Computed values

| Crystal | Symmetry | Case | Theory | Remark | Result |
|---|---|---|---|---|---|
| monoclinic (P21/c) ZrO2 | - | clamped to the polar phase's (001) plane at +3% biaxial strain, in its own lowest orientation | DFT (PBEsol) | not checked against measurements | energy relative to the polar Pca21 film -115.5 meV per formula unit |
| L12 Al3Sc | Pm-3m | Mo on Sc's site | DFT (PBEsol) | not checked against measurements | relaxation volume -9.9 Å³; slope of the formation energy with tensile biaxial strain in the (001) plane 89 meV/%; slope of the formation energy with tensile strain under uniaxial stress along [100] 36 meV/% |
| gaseous CoH(CO)4⁺ | - | doublet, cation of: tetracarbonylhydridocobalt | ωB97X-D3(BJ) | - | zero-point energy 1.105 eV |
| β-N₄Si₃ | - | substitutional Ge impurity at the N site, N site surrounded by 3 Si atoms averaging 1.74 Å away, m_tot(q = 0) = 1 μB, m_tot(q = -1) = 0 μB, q = 0 not in its ground-state configuration | DFT (r2SCAN) | one charge is never the lowest (negative U); it has rearranged away from the named sites; other motions may carry the capture; one vibration describes it poorly; such barriers missed their lab check, and real ones can be far lower | Marcus capture barrier (hole capture at charge -1) 0.10 eV |
| amorphous In-Ga-Zn oxide (In:Ga:Zn = 2:1:1) | - | O atom (bonded to 1 Ga and 2 Zn; 2.59 Å from the defect) at an O vacancy (charge 0; the missing O was bonded to 1 In, 1 Ga and 2 Zn; nearest metals In at 1.5 Å, Ga at 1.8 Å, Zn at 1.8 Å, Zn at 2.8 Å and Ga at 3.7 Å) | LAK on r2SCAN geometries | such values missed their lab check; a learned potential made the glass | quadrupole coupling C_Q of ¹⁷O 4.35 MHz |
| an adlayer of atomic B on Co(0001) | - | 0.85 nm² cell | rev-vdW-DF2 | not checked against measurements; lies above a mixture of thinner and denser layers in rev-vdW-DF2; may be far too high, as forms that rebuild the surface were set aside | mean formation energy per adsorbate (12.9 per nm², against BH3(g) and H2(g)) -1.10 eV |
| the 180° domain wall on (110) in polar orthorhombic (Pca21) Hf0.5Zr0.5O2 | - | with the tetragonal pattern reversed and the polar layers in register, cations ordered in planes that alternate along c | DFT (r2SCAN) | not checked against measurements | wall energy 178.1 mJ/m²; barrier for the whole wall to move one step (with oxygen crossing the cation plane) 51.5 mJ/m²; change in polarization across the wall (with oxygen crossing the cation plane) 137.3 μC/cm² |
| SiHCl₃* dissociation to SiHCl₂* + Cl* on Ni-terminated δ-Ni₂Si(100) (cell axes ordered b < a < c) | - | - | rev-vdW-DF2 | it probably has a faster way to split | Si-Cl distance in the transition state (breaking bond) 2.37 Å; magnitude of the transition state's imaginary frequency (rigid slab) 15 cm-1; net Bader charge on the adsorbate in the transition state -0.27 e; zero-point correction to the forward barrier 0.00 eV |
| formation of [TiCl(H₂O)₅]²⁺ from [Ti(H₂O)₆]³⁺ and Cl⁻ in aqueous solution with release of H₂O | - | - | ωB97M-V/SMD//B3LYP-D4 with no outer waters | this method missed its lab check; the method's mean absolute error on like measurements is 8.1 log units | log10 of the binding constant at 25 °C 11.1; standard Gibbs energy of reaction at 25 °C -63.1 kJ/mol |
| gaseous CoCp(CO)(OH2) | - | - | ωB97M-V//PBE0-D3(BJ) | a ground state's spin is unsure | ground-state spin multiplicity 3 |
| Al(111)/w-Al₀.₆₇Sc₀.₃₃N(0001)/Al(111) capacitor in short circuit | - | 8 cation planes thick, ordered alloy with zigzag chains of the rarer cation, fcc Al strained to fit the film, abrupt single-domain model, with 1/3 F added for each outermost cation at its top interface, polarized toward the top interface | r2SCAN+rVV10 | not checked against measurements; an electrode reconstructed; an electrode reconstructed in the reference capacitor | shift of the top interface's electron barrier from the stoichiometric interface's -0.44 eV |
| third transition state in the aqueous cleavage of the Al-O bond of [Al(OH)3-OSi(OH)3]⁻ (a cluster model of a silicate of Al) by HF2⁻ | - | 3 further explicit waters, etchant at 1 mol/L, a path on which the metal first binds the new group; at this point: Al-O breaks | B3LYP-D4/C-PCM | continuum solvation is poor at so high a charge | Al-O distance (bond to the leaving group) 2.791 Å; magnitude of the imaginary frequency 101 cm-1 |
| O at an interstitial site in low-density amorphous InGaZnO₄, ρ = 4.75 g cm⁻³ | - | EF = E_CBM, μ = ½E(O₂) | DFT (r2SCAN) | a learned potential made the glass; not checked against measurements, and a related check on crystals missed | standard deviation over sites of the formation energy (charge 0) 0.19 eV; standard deviation over sites of the formation energy (charge -2) 0.27 eV |
| gaseous Y(EtCp)3 | - | name: tris(ethylcyclopentadienyl)yttrium | ωB97M-V//ωB97X-D3(BJ) | not checked against measurements | vertical ionization energy 7.05 eV; adiabatic ionization energy 6.84 eV |
| NCCN adsorbed on Ir(111) | - | - | rev-vdW-DF2 | this method missed its lab check | formation energy (against NH3(g), CH4(g) and H2(g)) 5.25 eV |
| InP | - | H at an interstitial site complexed with a P vacancy defect, charge +2, atom: P with 4 In at 2.51 to 2.60 Å, 4.2 Å from the defect | HSE06 ΔSCF on r2SCAN geometries | such values missed their lab check, which had only other elements; one k-point can split like atoms by about 0.3 eV | core-level P 2p binding-energy shift (relative to the perfect crystal) 0.65 eV |
| the gas-phase reaction Cu(P(CH3)3)Cp → Cu(P(CH3)3) + Cp | - | - | CCSD(T)//PBE0-D3(BJ) | not checked against measurements | reaction enthalpy at 298 K 404.2 kJ/mol |
| gas-phase dissociative electron attachment e⁻ + cod → C8H11 (SMILES [CH]1/C=C\CC/C=C\C1) + H⁻ | - | parent molecule: 1,5-cyclooctadiene | PBE0-D3(BJ)//ωB97X-D3(BJ) | not checked against measurements | thermochemical threshold energy at 0 K 2.82 eV |
| polar Pca2₁ ZrO₂ with cation-site fractions of 6.25% Sc and 6.25% V | - | cell and ions relaxed to zero stress, single Zr₂₈Sc₂V₂O₆₄ SQS cell | DFT (r2SCAN) | - | mean static permittivity (at fixed strain) 32.5; static permittivity along the long axis a (at fixed strain) 23.1; static permittivity along b (at fixed strain) 35.3; static permittivity along the polar axis c (at fixed strain) 39.0 |
| alpha-quartz SiO2 | P3221 | Ga on Si's site next to interstitial H, net spin 1 μB at charge -1 and 0 μB at charge -2, in a metastable form at charge -1 | DD-r2SCAN | one charge is never the lowest (negative U); the pair isn't bound at some charges | mass-weighted displacement ΔQ between the charge states (-1/-2) 4.44 amu^½ Å; largest displacement of an atom between the charge states (-1/-2) 0.68 Å |
| amorphous Al₂O₃ with 7.2 OH per 100 Å² of surface | - | reaction [C2H5O]* + MoOCl4 → Cl* + [C2H5O]MoOCl3 at a full inhibitor layer of ethanol (bound by EtOH + OH* → C2H5O* + H2O; 5.4 per nm²), 1.11 nm² supercell | rev-vdW-DF2//r2SCAN+rVV10 | not checked against measurements; from a constrained structure, not a true saddle; one patch of a glass that a learned potential made; the slab has a lower form | transition-state energy (relative to the separated reactants) 0.03 eV; activation barrier (from the adsorbed state) 0.52 eV |
| hydrolytic cleavage of the germanium–silicon bond of the SiGe model compound Ge(GeH₃)(SiH₃)(OH)-SiH₃ by H2O in an aqueous medium | - | +3 explicit H2O, pure H2O, direct, no adduct | ωB97M-V/SMD//B3LYP-D4 | this method missed its lab check | Gibbs energy of the reactant complex relative to the separated reactants (25 °C) 14.6 kJ/mol; Gibbs energy of the transition state relative to the separated reactants (Ge-O forms, Ge-Si breaks and H transfer, 25 °C) 165.8 kJ/mol; Gibbs energy of the product complex relative to the separated reactants (25 °C) -0.2 kJ/mol |
| gaseous LiI⁺ | - | doublet, cation of: lithium iodide | ωB97X-D3(BJ) | - | Li-I distance 2.642 Å |
| the reaction CH3CH2CH* → CH3CH2C* + H* on Rh(211) | - | - | harmonic transition-state theory on rev-vdW-DF2 | this method missed its lab check on barriers | log10 of the forward rate constant in s⁻¹ (200 °C) 11.5; log10 of the forward rate constant in s⁻¹ (300 °C) 11.8; log10 of the forward rate constant in s⁻¹ (400 °C) 11.9; log10 of the backward rate constant in s⁻¹ (300 °C, per site at unit coverages) 5.9 |
| fluorinated monoclinic HfO₂(-111) surface at a F coverage of 18.3 nm⁻² | - | reaction Hf* + 4 F* + TMEDA(g) → Hf vacancy + HfF4(TMEDA)(g) (TMEDA = tetramethylethylenediamine) at a top Hf atom (originally bonded to already come out onto the surface, 6.3 Å from its site, and has 6 F), 1.31 nm² cell of a rebuilt version of the surface | HSE06-D3(BJ)//r2SCAN+rVV10 | not checked against measurements; the surface has many rebuilt forms, and lower ones may exist; the surface is metastable, as it has a lower form | overall reaction energy per atom removed 0.72 eV |
| gaseous WOF4(AsH3) | - | name: (arsine)tetrafluorooxotungsten | ωB97X-D3(BJ) | - | W-O distance 1.672 Å; W-F distance (center to ligand) 1.864 Å; W-As distance 2.926 Å; smallest As-W-F angle 78 degrees; largest As-W-F angle 79 degrees; As-W-O angle 179 degrees |
| Cu2O(100) with 5.6 bridging OH per nm² (a model of copper's native oxide) | - | reaction O-H* + MoF6 → O-MoF5* + HF, 1.43 nm² cell | r2SCAN+rVV10 | this method missed its lab check on barriers; a spin crossing wasn't calculated | transition-state energy (relative to the separated reactants) -1.12 eV |
| 2H-MoS₂ | - | substitutional Ir impurity at the Mo site, growth conditions chosen to minimise the dopant's formation energy, chemical potentials of -0.39 eV (Ir) and -1.77 eV (Mo) referenced to the elements | r2SCAN+rVV10 with HSE06 band edges | not checked against measurements | formation energy with Fermi level at valence band top (charge +1) 2.40 eV; formation energy with Fermi level at valence band top (charge 0) 3.00 eV; formation energy with Fermi level at valence band top (charge -1) 3.86 eV; formation energy with Fermi level at valence band top (charge -2) 5.36 eV; formation energy with Fermi level in mid gap 3.00 eV |
| amorphous In-Ga-O with In:Ga = 1:5 | - | Ga atom (with a share of the trapped electrons; neighbours O at 1.86, 1.88 and 1.89 Å; nearest metal Ga at 2.56 Å; 1.65 Å from the defect) at an O vacancy (charge 0; the missing O was bonded to 4 Ga; nearest metals Ga at 1.3 Å, Ga at 1.6 Å, Ga at 2.3 Å, Ga at 2.3 Å and Ga at 3.4 Å) | DFT (r2SCAN) | such values missed their lab check; a learned potential made the glass | quadrupole coupling C_Q of ⁷¹Ga 9.2 MHz; field-gradient asymmetry η 0.30 |
| gas-phase reaction WOCl4(thf) → WOCl4 + THF | - | thf: tetrahydrofuran | ωB97M-V//PBE0-D3(BJ) | this method missed its lab check | bond dissociation enthalpy at 298 K 85.2 kJ/mol; Gibbs energy of reaction at 298 K and 1 bar 33 kJ/mol; Gibbs energy of reaction at 500 K and 1 bar -2 kJ/mol; Gibbs energy of reaction at 700 K and 1 bar -37 kJ/mol |
| AlAs | - | antisite Al on the As sublattice, q = -2 | DFT (r2SCAN) | such values missed their lab check | initial-state As 3d binding-energy shift from the perfect crystal (mean over 3 atoms 4.0 Å from the defect's centre) -0.68 eV; initial-state As 3d binding-energy shift from the perfect crystal (mean over 8 atoms 4.1 Å from the defect's centre) -0.68 eV |
| the gas-phase dissociative ionization e⁻ + Nb(SH)5 → Nb(SH)4 + SH⁺ + 2 e⁻ | - | - | ωB97M-V//ωB97X-D3(BJ) | not checked against measurements | thermochemical threshold energy at 0 K 12.23 eV |